{"formula": "Ca2HfTiO6", "sg": "P2_1/c", "xc": "r²SCAN", "B_0 [GPa]": 180}
{"formula": "Ni4Nb2O9", "sg": "Pbcn", "xc": "r²SCAN+U", "formation energy from the elements [eV per atom]": -2.07}